Calculated properties

PBEsol predicts that Mo4W5Cr3V2Ta2 (space group I-42m, tetragonal) has a calculated energy gap of 0.00 eV.
PET-MAD-S 1.6 (machine-learned potential) gives WBa3O6 (space group C2/m, monoclinic) a G_VRH of 22.44 GPa, a polycrystalline Young's modulus (Hill) of 62.63 GPa, a Poisson's ratio (Voigt–Reuss–Hill average) of 0.396, a speed of sound (longitudinal, polycrystalline) of 4.374 km s⁻¹, a polycrystalline transverse sound velocity of 1.819 km s⁻¹ and an elastic Debye temperature θD of 238.5 K.
r²SCAN gives GaNi4La2Si3 (space group P-4m2, tetragonal) a density of states N(E) averaged over approximately EF ± 0.4 eV of 0.664 states/eV per atom.
SevenNet-0 (machine-learned potential) gives PdRhLaSbAs (space group P4/nmm, tetragonal) a G_VRH of 22.01 GPa, a polycrystalline Young's modulus (Hill) of 62.00 GPa, a C11 of 142.9 GPa, a C12 of 84.13 GPa, a C13 of 102.7 GPa and a C33 of 158.3 GPa.
MACE-MPA-0 (machine-learned potential) predicts that Co3CuAu5In6 (space group Cm) (close pair) has an energy change ΔE on forming the pair from isolated defects of 0.095 eV.
LDA predicts that the (110) surface of post-perovskite MgGeO3 (space group Cmcm) (8.1 Å film) has an ionization potential of 6.15 eV.
HSE06 gives the Vac_Ti⁰ defect (site 4 of 4) in Al5CuTi4 (space group P3m1, trigonal) (40-atom cell, from the pure elements) (remark: doubtful: it includes the strain energy of another functional's geometry) a formation energy of 2.61 eV.
PBEsol predicts that SnIrFe6 (space group C2/m, monoclinic) has a magnetization M of 1.83 Bohr magnetons per atom.
r2SCAN+SOC gives a (010)-oriented surface of PdPtMg3 (space group Cmcm, orthorhombic) (15.9 Å film) a density of states N(E) averaged over approximately EF ± 0.2 eV of 0.346 states/eV per atom.
HSE06 predicts that the Vac_F⁰ defect in GaNiTlF6 (space group P312, trigonal) (27-atom cell) has a mean outward relaxation of the nearest neighbours around the defect of -0.085 Å and a maximum host-atom displacement Δr_max of 0.211 Å.
WC predicts that the (010) surface of HfTiN2 (space group Pmmn) (4.4 Å film) has a work function Φ of 2.10 eV.
PBEsol predicts that the (010) surface of W2NiB2 (space group Immm) (9.1 Å film) has a work function Φ of 5.21 eV.
HSE06 predicts that Ba3Ti2MnO9 (space group P-3m1) has a calculated energy gap of 2.89 eV.
r²SCAN predicts that the P_S defect (next to 2 Nb and 1 W) in a sheet of WNbS2Te2 (1 in 12) has a unit-cell edge length a of 3.439 Å, a lattice constant b of 5.917 Å, a distance between the outermost atomic planes of 3.969 Å and a relative change in area per atom of 0.330 %.
r²SCAN predicts that the Vac_Ag⁰ defect (site 1 of 5) in GaZn3Ag12 (space group P4/mmm, tetragonal) (32-atom cell, from the pure elements) has a formation energy of 0.63 eV.
r²SCAN gives the Vac_Nb⁰ defect (14-fold site) in Nb5B2As (space group Fmmm, orthorhombic) (32-atom cell) a density of states N(E) averaged over approximately EF ± 0.4 eV of 0.400 states/eV per atom.
r2SCAN+rVV10 gives NiSeS (space group R-3m, rhombohedral) an average volume per atom of 17.1 Å³/atom.
optB88-vdW gives the Vac_Na⁰ defect (site 1 of 4) in FeNa4O3 (space group Cc, monoclinic) (32-atom cell) a net spin magnetization integrated over the cell of 15 μB and a largest single-site spin moment (m_max) of 3.279 μB.
PBEsol predicts that NiPd3Co2Fe6 (space group P4mm, tetragonal) has a density of states N(E) averaged over approximately EF ± 0.4 eV of 0.846 states/eV per atom, a spin polarisation near the Fermi level of -56.54 % and a largest single-site spin moment (m_max) of 2.971 μB.
optB88-vdW predicts that the Vac_I⁰ defect (site 3 of 3) in ordered MgBr0.5I1.5 (space group Pm, monoclinic) (24-atom cell) has a calculated max. energy gap near EF of 2.133 eV and a calculated E_LUMO − E_HOMO of 0.516 eV.
MACE-MPA-0 (machine-learned potential) predicts that a (110)-oriented surface of AgNiPt2 (space group P4/mmm, tetragonal) (3.9 Å film) has a surface formation energy of 1.62 J/m^2.
r²SCAN gives the Zn_Ge defect (next to 1 Ge, 4 Hf and 4 Ta) in Ta3Hf2Ge4 (space group P21/c, monoclinic) (1 in 16) a unit-cell edge length a of 6.944 Å, a lattice constant b of 6.940 Å, a lattice parameter c of 6.807 Å, a ⟨dNN⟩ (dopant site, 9-fold coordination) of 2.751 Å and a change in average atomic volume of -0.165 %.
r²SCAN predicts that the O_Si defect in hexagonal CrSi2 (1 in 18) has a unit-cell edge length a of 4.363 Å, a lattice parameter c of 6.325 Å, a ⟨dNN⟩ (dopant site, 10-fold coordination) of 2.485 Å and a change in average atomic volume of 0.314 %.
rev-vdW-DF2 gives the Ga_Al⁰ defect (next to 4 As) in Al2Ga5As6Sb (space group Cm, monoclinic) (42-atom cell, from the pure elements) (remark: doubtful: it includes the strain energy of another functional's geometry) a formation energy of 0.45 eV.